DFT results

Calculations on an O atom (bonded to 2 In, 1 Ga and 1 Zn; to 2 In and 1 Ga without the defect; 3.58 Å from the defect) at interstitial H (charge +1; as a hydroxyl; nearest metals In at 2.6 Å, In at 2.7 Å, Zn at 3.0 Å, Zn at 3.6 Å and Zn at 3.8 Å) in underdense amorphous InGaZnO4 of density 4.75 g/cm³ with DFT-r2SCAN (remark: such values missed their lab check; a learned potential made the glass) yield a ¹⁷O quadrupole coupling C_Q (eQV_zz/h) of -3.80 MHz and a ηQ of 0.45.